{"compound": "ordered MgSn0.5Ge0.5N2", "space_group": "Pc", "method": "GGA-PBE", "mean distance from Mg to its 4 nearest neighbours [Å]": 2.111}